Simulation summary

Within LDA, Ba2CoCuO6 (space group P-3m1) (remark: doubtful: it includes the strain energy of another functional's geometry) is found to have an energy of mixing from BaCoO3 and BaCuO3 in the P63/mmc structure of -1.183 meV/atom.